First-principles data

formula & case & theory & height of Sn relative to the top atomic plane of the clean surface [Å] & Sn offset from the lattice site [Å] & distance between Sn and the closest Si atom [Å] & distance between Sn and the closest Ti atom [Å] & net charge on tin (Bader partitioning) [e] & largest shift in a host atom's position [Å] \\
\hline
substitutional Sn at the Ti site 0.4 Å below the Si/Ti-terminated TiSi(210) surface & lattice constants b < c < a, Sn shifts off the site in the relaxed structure & rev-vdW-DF2 & 0.87 & 1.31 & 2.83 & 3.44 & 0.38 & 0.16 \\